{"compound": "famatinite-type Cu3AsSe4", "system": "ε_biax = +1.5% in the (100) plane, all other strains zero", "method": "PBE", "DOS within ~0.2 eV of EF [states/eV per atom]": 0.433, "strain energy per atom [meV atom⁻¹]": 3.864, "mean in-plane stress σ∥ (positive = tensile) [GPa]": 1.849}
{"compound": "Ag3Cu3Al2", "space_group": "R-3m", "system": "-2.4% biaxial strain parallel to (0001)", "method": "PBEsol", "remark": "doubtful: the k-mesh, or the interpolation on it, may be too coarse", "DOS within ~0.2 eV of EF [states/eV per atom]": 0.269}
{"compound": "PtCuSn2", "space_group": "Pnnm", "system": "+3% biaxial strain parallel to (001)", "method": "WC", "DOS within ~0.2 eV of EF [states/eV per atom]": 0.391}
{"compound": "TaNbMo2P4", "space_group": "Amm2", "method": "rSCAN", "DOS within ~0.2 eV of EF [states/eV per atom]": 0.459}